First-principles data

Compound & Symmetry & Case & Functional & Remark & Result & experiment \\
\hline
α-quartz SiO2 & P3_121, No. 152 & (0001) surface plane, film thickness 5.5 Å & PBE & - & mean distance to the nearest neighbour 1.591 Å; distance between the film's outermost nuclei 4.706 Å; shortest distance between two atoms 1.533 Å & - \\
epsilon-FeSi & - & (001) surface plane, film thickness 4.5 Å & PBEsol & doubtful: it includes the strain energy of another functional's geometry & surface energy 2.3 J/m² & - \\
YScO3 & P21/m & (010) surface, 5.6 Å film & HSE06 & - & theoretical band gap 4.2 eV & YScO3 (amorphous): band gap 6.0 eV (film) \\
Sn2ZnO3 & P2_1/m, No. 11 & two-dimensional (2D) nanosheet, 1 ML & PBE+D3(BJ) & - & formation energy -1.2 eV per atom & - \\
Sb2Se3 & - & Sn substituting for Sb in a sheet, 1 in 14 & SevenNet-l3i5+D3(BJ) (machine-learned potential) & - & substitution energy -0.4 eV & - \\
NaAu2 & Fd-3m & - & PBE & - & lattice constant a 7.940 Å & a = 7.79 Å (C15 (Cu2Mg type)) \\
HfTiGe2Si2 & F222 & - & PBE & - & volume 16 Å³ per atom & - \\
ordered InSe0.75S0.25 & P3m1, No. 156 & Va(Se)^0 defect (site 2 of 3), 32-atom simulation cell & HSE06@PBE & - & theoretical widest gap near the Fermi level 0.837 eV; theoretical gap between filled and empty levels 0.837 eV & - \\
ZrTiSe3Te & Pm & - & PBE+D3(BJ) & - & volume 24 Å³ per atom & - \\
GeBiSbSe4 & R3m, No. 160 & two-dimensional (2D) nanosheet, 1 ML & r²SCAN+rVV10 & doubtful & ionization potential 4.9 eV & - \\
ordered Sn0.125Si0.875 & Pm, No. 6 & Va(Si)^0 defect (site 5 of 14), 32-atom simulation cell & PBE & - & theoretical gap between filled and empty levels 0.000 eV & - \\
ordered Ti0.5Zr0.5Sn0.5Si0.5O4 & P-1, No. 2 & - & PBE & doubtful & mean electron effective mass 2.01 electron masses & - \\
In2GaS4 & P3m1, No. 156 & two-dimensional (2D) nanosheet, 1 ML & LDA & - & density of states within about 0.2 eV of the Fermi level 0.419 states/eV per atom & - \\
LiAg3 & Imm2, No. 44 & - & PBE & - & density of states within about 0.4 eV of the Fermi level 0.296 states/eV per atom; Drude plasma energy (mean over directions) 7.584 eV; resistivity times mean free path, ρλ (mean over directions) 9.812 10⁻¹⁶ Ω m² & - \\
ordered HfNCl0.5Br0.5 & R3m, No. 160 & Va(Br)^0 defect, 24-atom simulation cell & PBE+D3(BJ) & - & theoretical widest gap near the Fermi level 2.026 eV; theoretical gap between filled and empty levels 0.000 eV & - \\
CrFeTe2 & P-3m1, No. 164 & - & PBE & - & density of states within about 0.2 eV of the Fermi level 0.456 states/eV per atom; mean Fermi velocity 3.956 10⁵ m/s; spin polarisation near the Fermi level 76.97 %; largest spin moment on one atom 3.593 μB & - \\
rutile RuO2 & - & H(i)^0 defect, 24-atom simulation cell & PBE & - & density of states within about 0.4 eV of the Fermi level 0.591 states/eV per atom & - \\
Bi6Se2STe6 & - & two-dimensional (2D) nanosheet & PBEsol & - & electron affinity 4.6 eV & - \\
WSSe & P-3m1 & sheet, 1 layer & PBE+D3(BJ) & - & cleavage energy 0.6 J/m² & - \\
ordered GeSb2Se1.5Te2.5 & - & Va(Te)^0 defect (site 1 of 5) in a sheet, 28-atom simulation cell & SCAN & doubtful & electron affinity 5.3 eV & - \\
TiMo & Cmmm, No. 65 & (100) surface plane, film thickness 14.3 Å & EAM (force field) & - & surface energy 2.0 J/m² & - \\
Ga2CS & P3m1 & Cd substituting for Ga (3-fold site), under +2% of biaxial strain in the (0001) plane (on the ordered crystal's own axes), 1 in 18 & r2SCAN & - & theoretical widest gap near the Fermi level 0.985 eV; theoretical gap between filled and empty levels 0.000 eV & - \\
In5P3Bi2 & I-4m2 & (100) surface, 6.6 Å film & r2SCAN & doubtful: it includes the strain energy of another functional's geometry & surface energy 0.5 J/m² & - \\
GeSb2Se4 & R3m, No. 160 & two-dimensional (2D) nanosheet, 1 ML & LAK & doubtful & electron affinity 4.4 eV & - \\